First-principles data

Formula	Space group	Theory	Remark	Result
C15 YNi2 (111)/hexagonal Tc (0001)	-	r2SCAN+rVV10	-	work of separation 3.42 J/m2; minimum distance across the interface d_min 2.43 Å; work function difference (YNi2 minus Tc) -1.01 eV
Fm-3m HfO2(111) on Fd-3m Ge(111)	-	r2SCAN+rVV10	-	work of separation 0.842 J/m2; minimum distance across the interface d_min 1.93 Å; interface dipole barrier -0.504 eV
trirutile MgSb2O6 (100)/tetragonal BaTiO3 (100)	-	r2SCAN+rVV10	-	work of separation 1.09 J/m2; minimum distance across the interface d_min 1.89 Å; interface dipole barrier 0.280 eV
tetragonal Ba3TiS5 (001) covered by cubic Si (100)	-	r2SCAN+rVV10 with HSE06 band edges	-	valence band offset (Si relative to Ba3TiS5) 0.590 eV; conduction band offset (Si relative to Ba3TiS5) -0.498 eV
monoclinic Lu2WO6 (001)/orthorhombic YAlO3 (100)	-	r2SCAN+rVV10	-	work of separation 2.20 J/m2; minimum distance across the interface d_min 1.94 Å; interface dipole barrier 0.562 eV
tetragonal CuGaTe2 (110) covered by orthorhombic Si2CN4 (100)	-	r2SCAN+rVV10 with HSE06 band edges	-	valence band offset (Si2CN4 relative to CuGaTe2) -2.04 eV; conduction band offset (Si2CN4 relative to CuGaTe2) 2.53 eV
LaSi2 in contact with Ga2AsSb (001)	-	r2SCAN with HSE06 band edges	this method failed a lab check: a barrier's change between two contacts on one III–V crystal; this method failed a lab check: a barrier's change between two nitrides or other such compounds on Si or Ge	n-SBH -0.00418 eV; p-SBH 0.416 eV
tetragonal CuGaSe2 (101) covered by cubic Li2Se (110)	-	r2SCAN+rVV10 with HSE06 band edges	-	valence band offset (Li2Se relative to CuGaSe2) -1.15 eV; conduction band offset (Li2Se relative to CuGaSe2) 1.16 eV
M-LiTa3O8 (110)/cubic InP (110)	-	r2SCAN+rVV10	-	work of separation 0.437 J/m2; minimum distance across the interface d_min 2.32 Å; interface dipole barrier -1.33 eV
cubic Si (111) covered by orthorhombic PdF4 (110)	-	r2SCAN+rVV10 with HSE06 band edges	-	valence band offset (PdF4 relative to Si) -1.40 eV; conduction band offset (PdF4 relative to Si) 0.443 eV
cubic In2O3 (100)/SiO2 (001) [P4_12_12], coincidence cell 2	-	r2SCAN+rVV10	-	work of separation 1.84 J/m2; minimum distance across the interface d_min 1.62 Å; interface dipole barrier -2.46 eV
cubic Ge (100)/rhombohedral KLaTe2 (01-12)	-	r2SCAN+rVV10	-	work of separation 1.01 J/m2; minimum distance across the interface d_min 2.62 Å; interface dipole barrier -0.0517 eV
MoTe2 on MgPSe3	-	r2SCAN+rVV10	-	interlayer binding energy 14.2 meV Å⁻²; vertical distance between the layers 3.79 Å; interfacial dipole step ΔV 0.0515 eV
monoclinic Al2As4Ca3	C2/c	r²SCAN	-	modulus of elasticity in shear 34 GPa; modulus of elasticity in tension 85 GPa
Fm-3m Pt(111) on Pnma Ni2Si(001)	-	r2SCAN+rVV10	-	work of separation 4.59 J/m2; minimum distance across the interface d_min 2.31 Å; work function difference (Pt minus Ni2Si) 0.829 eV
Pnma Pd3B(001) on F-43m InSb(110)	-	r2SCAN+rVV10 with HSE06 band edges	this method failed a lab check: a barrier's change between two metals on one substrate	n-SBH -0.0236 eV; p-SBH 0.240 eV
rhombohedral RbNdSe2 (10-14)/tetragonal BaTiO3 (100), coincidence cell 2	-	r2SCAN+rVV10	-	work of separation 0.775 J/m2; minimum distance across the interface d_min 2.39 Å; interface dipole barrier -0.289 eV
cubic Ge (111)/orthorhombic YF3 (101)	-	r2SCAN+rVV10	-	work of separation 0.515 J/m2; minimum distance across the interface d_min 1.91 Å; interface dipole barrier 0.667 eV
tetragonal NbPd3 (112)/orthorhombic AlInN2 (010) [wurtzite (10-10)]	-	r2SCAN+rVV10	this method failed a lab check: work of separation	work of separation 3.32 J/m2
orthorhombic CaH2 (011)/double perovskite Ca3WO6 (10-1)	-	r2SCAN+rVV10	-	work of separation 1.79 J/m2; minimum distance across the interface d_min 2.24 Å; interface dipole barrier -0.247 eV
orthorhombic TiSi (001)/orthorhombic LaOS (111) contact	-	r2SCAN+rVV10 with HSE06 band edges	this method failed a lab check: a barrier's change between two metals on one substrate	n-SBH 1.79 eV; p-SBH 0.720 eV
tetragonal CuGaS2 (101) covered by rhombohedral BaNiF6 (11-20)	-	r2SCAN+rVV10 with HSE06 band edges	-	valence band offset (BaNiF6 relative to CuGaS2) -2.88 eV; conduction band offset (BaNiF6 relative to CuGaS2) -1.08 eV
hexagonal MoS2 (0001) covered by InSe (0001) [P-6m2]	-	r2SCAN+rVV10 with HSE06 band edges	-	valence band offset (InSe relative to MoS2) 0.0455 eV; conduction band offset (InSe relative to MoS2) -0.299 eV
Cd2ZnS3	Imm2	r²SCAN	-	mass density 4.59 g cm⁻³; energy relative to the most stable decomposition products 12 meV/atom; cohesive energy per atom 2.93 eV/atom
NiGe in contact with Ge (111)	-	r²SCAN	-	γ_int 1.05 J/m2
half-Heusler NbFeSb (100)/orthorhombic PbZrO3 (001)	-	r2SCAN+rVV10	-	work of separation 1.94 J/m2; minimum distance across the interface d_min 1.90 Å; interface dipole barrier 0.479 eV
CaSc2Te4	Pnma	r²SCAN	-	B_0 48 GPa
tetragonal AgYTe2 (100)/tetragonal HgCdTe2 (001) [zincblende (100)]	-	r2SCAN+rVV10	-	work of separation 0.240 J/m2; minimum distance across the interface d_min 3.15 Å; interface dipole barrier 0.412 eV
P212121 KAs(010) on R-3m Sb2Te3(0001)	-	r2SCAN+rVV10	-	work of separation 0.275 J/m2; minimum distance across the interface d_min 3.31 Å; interface dipole barrier -2.02 eV
cubic Si (110) covered by orthorhombic Sr2PdO3 (001)	-	r2SCAN+rVV10 with HSE06 band edges	-	valence band offset (Sr2PdO3 relative to Si) -0.785 eV; conduction band offset (Sr2PdO3 relative to Si) 0.129 eV
Yb in contact with GaAs (001)	-	r²SCAN	-	γ_int -2.67 J/m2
Ga (010) on a rhombohedral trifluoride-type AlF3 (10−10) substrate	-	r2SCAN+rVV10	this method failed a lab check: a work of adhesion's change between two substrates	work of separation 0.190 J/m2; work of adhesion (lesser of the work of separation and twice the metal surface energy) 0.192 J/m2; Young contact angle θ_Y 149 °